Computed values

| compound | symmetry | case | functional | remark | result |
|---|---|---|---|---|---|
| In$_3$GaPSb$_3$ | Pmm2, no. 25 | +1.5% biaxial strain in the (001) plane | MACE-MPA-0 (machine-learned potential) | - | strain energy E$_s$ 2.417 meV per atom; mean in-plane stress (negative in compression) 0.801 GPa |
| HfSSe | - | sheet, -1% biaxial strain in its plane | PET-MAD-S 1.6 (machine-learned potential) | - | strain energy E$_s$ 2.188 meV per atom; average in-plane stress (tensile positive) -0.898 N/m |
| GeSi$_7$ | R3m, no. 160 | -2% biaxial strain in the (0001) plane | CHGNet 0.3.0 (machine-learned potential) | - | strain energy E$_s$ 7.273 meV per atom; mean in-plane stress (negative in compression) -2.967 GPa |
| HfTi$_3$O$_8$ | Cm, no. 8 | -1% biaxial strain in the (100) plane | PET-OMAD-S (machine-learned potential) | doubtful | strain energy E$_s$ 1.664 meV per atom; mean in-plane stress (negative in compression) -2.116 GPa |
| Pt3TeSSe4 | - | sheet, -0.8% uniaxial strain along a shortest lattice vector | PET-OMat-S (machine-learned potential) | - | strain energy E$_s$ 0.519 meV per atom; σ$_{2D}$ (uniaxial, tensile positive) -0.482 N/m |
| Co$_3$PdTe$_4$ | P2/m, no. 10 | -3.6% biaxial strain in the (100) plane, other dimensions held | MACE-MPA-0 (machine-learned potential) | - | strain energy E$_s$ 39.88 meV per atom; mean in-plane stress (negative in compression) -10.16 GPa |
| Pb$_4$S$_3$Se | Pmmm, no. 47 | -2.4% biaxial strain in the (001) plane | DFT-PBEsol | - | strain energy E$_s$ 11.02 meV per atom; mean in-plane stress (negative in compression) -2.838 GPa |
| MoRu$_3$ | P-6m2, no. 187 | +3% uniaxial strain along [11-20] | PET-OMat-S (machine-learned potential) | - | strain energy E$_s$ 11.50 meV per atom; longitudinal stress in uniaxial tension (+) or compression (−) 8.394 GPa |